Hg2Zn3S4Se (I-4m2) was studied in DFT-PBEsol (remark: doubtful: two programs disagree under PBEsol), where its mean lattice thermal conductivity at 300 K equals 1.088 W/(m K) and its mean lattice thermal conductivity at 300 K with a single isotope of each element equals 1.117 W/(m K).